| Crystal | Symmetry | Method | Remark | Result |
|---|---|---|---|---|
| Mg$_{3}$La$_{2}$O$_{6}$ | R3m | SevenNet-l3i5 (machine-learned potential) | doubtful: the cell is unstable against strain in DFT | Hill-averaged shear modulus G$_{H}$ 28.27 GPa; Hill-averaged Young's modulus 77.12 GPa; C11 134.2 GPa; C12 77.96 GPa; C13 68.56 GPa; C33 152.6 GPa |
| ordered Zr$_{2}$Al$_{0.5}$In$_{0.5}$ | Cm | r2SCAN meta-GGA | - | average volume per atom 21.5 Å^3/atom |